Computed values

DFT-r2SCAN run on V2Ni (I4/mmm, No. 139) finished: density of states within about 0.2 eV of the Fermi level = 1.710 states/eV per atom, mean Fermi velocity = 2.091 10⁵ m/s
DFT-r2SCAN run on Sr2Ti2SnO8 (C2/m) finished: formation energy = -3.02 eV/atom
SevenNet-0 (machine-learned potential) run on SnTiCl6 (Fm-3m, No. 225) finished: formation energy = -1.36 eV/atom
r²SCAN+rVV10 run on BN (P-6m2), +3% uniaxial strain along [1-100] finished: mean transverse strain = -0.290 %
r²SCAN+D3(BJ) run on CS2 (Pnma, No. 62), under 1.5 GPa finished: lattice constant a = 8.128 Å, lattice constant b = 6.135 Å, lattice constant c = 5.414 Å, density = 1.873 g/cm³, mean distance to the nearest neighbour = 1.550 Å, shortest distance from C to another atom = 1.550 Å; vs experiment: CS2 (Cmce) at ambient pressure: density 1.554 g/cm³
r²SCAN+rVV10 run on AgCu7 (P-6m2, No. 187) (remark: doubtful: it includes the strain energy of another functional's geometry) finished: formation energy = 0.31 eV/atom
B3LYP run on CsPbI3 (Cmcm, No. 63), +0.8% (001) biaxial strain finished: calculated smallest direct gap = 3.541 eV, median energy of the optical transitions = 5.967 eV
DFT-PBEsol run on CdSb2O6 (P-31m, No. 162) (remark: without LO-TO splitting) finished: highest zone-center phonon frequency = 645 cm-1
EAM (force field) run on NiAgPt5 (R3m, No. 160) finished: lowest optical phonon at the zone centre (negative if imaginary) = 31.73 cm⁻¹
PBEsol+SOC run on FeCo2Pd (P3m1, No. 156) finished: net magnetic moment = 1.58 μB/atom
PET-OMat-S (machine-learned potential) run on ScIn2Al2N5 (R3m, No. 160) finished: formation energy = -0.78 eV/atom
RPA@r²SCAN run on AuZnAs (P63mc) (remark: doubtful: it includes the strain energy of another functional's geometry) finished: formation energy = -0.06 eV/atom
WC run on TiRh6Ga (P4/mmm) finished: density of states within about 0.2 eV of the Fermi level = 0.855 states/eV per atom
HSE06+D3 run on GaSH (Amm2, No. 38) finished: calculated band gap = 2.98 eV
DFT-PBEsol run on FeRh2S4 (P-1, No. 2), uniaxial [001] strain of -1% finished: net magnetic moment = 0.00 μB/atom
DFT-r2SCAN run on La2PtAs2 (P63/mmc, No. 194) finished: formation energy = -1.63 eV/atom
DFT-HSE06 run on Lu2Zr2S7 (Fd-3m), on the lattice of La2Zr2S7 finished: calculated band gap = 1.52 eV
DFT-HSE06 run on Sr3TiFe2O9 (P4/mmm, No. 123), uniaxial [110] strain of -0.8% finished: calculated band gap = 0.00 eV
r²SCAN+rVV10 run on Mo2Sn3S6Se4 (P3m1), on the lattice of V2Sn3S6Se4 finished: mean distance to the nearest neighbour = 2.552 Å, mean distance from the Mo site to its 6 nearest neighbours = 2.536 Å
GFN1-xTB (tight binding) run on InAl5P2As4 (P3m1, No. 156), -0.5% (0001) biaxial strain finished: volume = 22.2 Å³/atom
PBEsol+SOC run on UPt2Sn (P63/mmc, No. 194), +1.6% (0001) biaxial strain (remark: doubtful) finished: calculated band gap = 0.00 eV; vs experiment: unstrained UPt2Sn (ZrPt2Al type, P63/mmc): band gap 0 eV (a metal, no gap)
SevenNet-0 (machine-learned potential) run on Zn5CuSiO8 (Immm, No. 71) finished: volume = 10.4 Å³/atom
DFT-PBEsol run on TaRu2In (Fm-3m, No. 225) finished: volume = 15.6 Å³/atom
HSE06@PBE run on rock salt RbCl finished: calculated band gap = 6.33 eV; vs experiment: band gap 8.2 eV (NaCl type)